Calculations on Si diffusion along the Σ5 (001) twist grain boundary in bcc Mo with DFT (PBEsol) (remark: the same calculation in r2SCAN missed its lab check) yield a Si_Mo–V_Mo pair migration barrier along [310] of 1.34 eV, a Si_Mo–V_Mo pair migration barrier along [-130] of 1.34 eV, a migration energy of the Si interstitial or interstitialcy along [310] of 1.50 eV and a migration energy of the Si interstitial or interstitialcy along [-130] of 1.50 eV.